First-principles data

PET-OMAD-S (machine-learned potential) gives intermetallic NiAg8In5 (Amm2) (at 5 GPa) a volume per atom of 17.1 Å³/atom.